Compound  Case  Functional  Remark  Log10 of the reaction probability per collision from the gas (300 °C, if the layer doesn't block it)
the reaction Ir(EtCp)(chd)* → Ir(EtCp)* + chd* on Ir(111) precovered with 5.0 O per nm²  1.61 nm² cell, chd: 1,3-cyclohexadiene  harmonic transition-state theory on rev-vdW-DF2  this method missed its lab check on clean surfaces' barriers; the path may rise further; any barrier to entering the layer is left out; only an estimate, as no saddle converged; may be too fast, as any rise to the separated fragments isn't counted  0.0
reaction Ru(cymene)(chd)* → Ru(cyclo[C(CH(CH3)2)CHCHC(CH2)CHCH])(chd)* + H* on Ru(0001) precovered with 5.0 O per nm²  1.59 nm² cell, chd: 1,3-cyclohexadiene, cymene: p-cymene  harmonic transition-state theory on optB88-vdW//rev-vdW-DF2  the same calculation in rev-vdW-DF2 missed its lab check on clean surfaces' barriers; any barrier to entering the layer is left out; may be too fast, as any rise to the separated fragments isn't counted  0.0
reaction Mo(PhMe)2* → Mo(PhMe)* + PhMe* on Mo(110) precovered with 9.1 H per nm²  1.75 nm² surface supercell  harmonic transition-state theory on rev-vdW-DF2  this method missed its lab check on clean surfaces' barriers; the path may rise further; any barrier to entering the layer is left out; only an estimate, as no saddle converged; may be too fast, as any rise to the separated fragments isn't counted  0.0
the reaction Rh(cod)(Cp)* → Rh(cod)* + (Cp)* on Rh(111) precovered with 1.3 (Cp) per nm²  1.57 nm² cell, cod: 1,5-cyclooctadiene  harmonic transition-state theory on r2SCAN+rVV10//rev-vdW-DF2  the same calculation in rev-vdW-DF2 missed its lab check on clean surfaces' barriers; the path may rise further; any barrier to entering the layer is left out; only an estimate, as no saddle converged; the slab's lower magnetic state isn't used; may be too fast, as any rise to the separated fragments isn't counted  0.0